DFT results

| Crystal | Case | Theory | Remark | Result |
|---|---|---|---|---|
| decomposition of adsorbed CHCCH to adsorbed CHC and adsorbed CH on the Rh(100) surface | - | rev-vdW-DF2 | this method missed its lab check | activation energy from the adsorbed reactant 0.86 eV |
| Al(acac)(CH<sub>3</sub>)<sub>2</sub>* dissociating to Al(acac)(CH<sub>3</sub>)* + CH<sub>3</sub>* at Mo(321) | acac: acetylacetonate | optB88-vdW//rev-vdW-DF2 | the same calculation in rev-vdW-DF2 missed its lab check | activation energy from the adsorbed reactant 0.17 eV; transition-state level on the energy profile, with the gas-phase reactant as zero -3.30 eV |
| H<sub>2</sub>O(ads) → OH(ads) + H(ads) on Ru(0001) at a CO precoverage of 9.8 nm⁻² | surface cell area 1.02 nm² | RPBE//rev-vdW-DF2 | - | activation energy from the adsorbed reactant 1.43 eV; reverse activation barrier from the separately adsorbed products 1.24 eV; change in apparent activation energy relative to the clean surface, both measured from the gas phase 0.44 eV |
| CH<sub>3</sub>CH<sub>2</sub>CHC* dissociation to CH<sub>3</sub>CHCHC* + H* at the (100) surface of iridium | - | optB88-vdW//rev-vdW-DF2 | the same calculation in rev-vdW-DF2 missed its lab check | activation energy from the adsorbed reactant 0.60 eV |